First-principles data

[TDDFT on the F centre (PBE0, in an embedded cluster)] NaLiF2 in Pnma: mean energy of the F centre's absorption band by TDDFT = 4.18 eV, photon energy of the lowest part of the F centre's band by TDDFT = 3.77 eV, splitting of the F centre's band by TDDFT = 0.89 eV
[TDDFT on the F centre (PBE0, in an embedded cluster)] LiMgOF in P4/nmm: mean energy of the F centre's absorption band by TDDFT = 5.19 eV, photon energy of the lowest part of the F centre's band by TDDFT = 5.10 eV, splitting of the F centre's band by TDDFT = 0.27 eV